DFT results

Calculations on the gas-phase ligand exchange TaH3Cp2 + Al(CH3)3 → TaH3(CH3)Cp + Al(CH3)2Cp with ωB97X-D3(BJ) yield a length of the reacting Ta–C bond in the first reactant of 2.38 Å, a MBO of the reacting Ta–C bond in reactant 1 of 2.00, a Hirshfeld partial charge on the Ta atom of the first reactant of 0.25 e, a bond distance d(Al–C) (reactant 2, reacting bond) of 1.96 Å, an Al-C Mayer BO (reacting bond, reactant 2) of 1.05 and a Hirshfeld charge of the aluminum atom in the second reactant of 0.59 e.